Computed values

At the HSE06@PBE level, the (001) surface of NaH [Fm-3m, No. 225] (7.2 Å slab) shows a computed smallest valence-to-conduction band gap at the same k-point of 5.206 eV. According to r2SCAN, C substituting for N (site 2 of 2) in TaNbN [P31m] (1 in 9) has a substitutional energy of 1.20 eV. According to MACE-MPA-0 (machine-learned potential), NiPtCo2Al8 [P422] has a polycrystalline transverse sound velocity of 3.009 km s⁻¹ and a θD^el of 410.7 K. At the LDA level, Zn4Sn2SiGeN8 [P1, No. 1] shows a conduction-band effective mass of 0.18 m0. At the PBE level, the (100) surface of InB2Sb3 [Imm2, No. 44] (5.9 Å slab) shows a computed electronic band gap of 0.00 eV. At the PBE level, Ta2SnGeO8 [I-4, No. 82] shows a crystallographic density Dx of 8.138 g cm⁻³, a mean nearest-neighbor separation of 1.926 Å, an a-axis lattice constant of 5.133 Å, a unit-cell edge length c of 10.55 Å, a mean separation ⟨d⟩ between tin and its 4 closest neighbors of 2.352 Å and a mean separation ⟨d⟩ between tantalum and its 4 closest neighbors of 2.018 Å. According to r2SCAN, a neutral missing niobium atom (site 1 of 2) in TaNb3N4 [Imm2, No. 44] (32-atom supercell) has a mean outward NN displacement Δr around the defect of 0.044 Å and a greatest distance moved by any host atom of 0.074 Å. At the HSE06@PBE level, the (11-20) surface of CuPt-ordered InGaP2 (6.0 Å slab) shows a computed electronic band gap of 1.20 eV. In experiments on bulk Ga0.5In0.5P (CuPt-ordered, R3m), the band gap is 1.85 eV (298 K, ordered alloy, smallest gap observed). According to AM05, a neutral missing arsenic atom (site 2 of 6) in GaAlAs2 [P3m1, No. 156] (48-atom supercell) (remark: doubtful: the moment doesn't fit the electron count, so bands are partly filled on this k-mesh) has a total spin magnetic moment of the cell of 0.778 μ_B and a maximum local spin moment of 0.042 μ_B. At the PBEsol level, Cd2Mg3ZnO6 [P1, No. 1] shows a conduction-band effective mass of 0.23 m0. At the r2SCAN level, the (001) surface of rock-salt ZnO [Fm-3m, No. 225] (13.0 Å slab) shows an EA of 4.16 eV. As measured, ZnO (P63mc) has an electron affinity of 4.4 eV (approximate value). According to PBE0, ZnCdP2O7 [C2, No. 5] (remark: doubtful: it includes the strain energy of another functional's geometry) has a ΔE_mix vs. C2/m Zn2P2O7 and C2/m Cd2P2O7 of 5.453 meV atom⁻¹. At the PBEsol level, the (10-10) surface of Ta2NbP3 [P-62m, No. 189] (9.9 Å slab) shows an electronic density of states near the Fermi level (within about 0.2 eV) of 0.499 states/eV per atom. According to r2SCAN, an ultrathin sheet of MoW2S3Te3 (remark: doubtful) has an E_vac − E_VBM of 5.92 eV. According to SevenNet-0 (machine-learned potential), a neutral missing silicon atom (site 2 of 2) in LaSi2TaO8 [I-4m2, No. 119] (48-atom host supercell, chemical potentials taken from the elemental phases) has an E_f of 8.84 eV. At the PBE level, a substitutional chlorine impurity at the sulfur site (site 2 of 2) in 4H-ZnS (25% Cl-doped, under +2.4% (0001) epitaxial strain) shows an a-axis lattice constant of 3.941 Å, a unit-cell edge length c of 13.37 Å, an average nearest-neighbor distance at the 4-coordinate dopant site of 2.677 Å and a change in cell volume per atom of 7.642 %.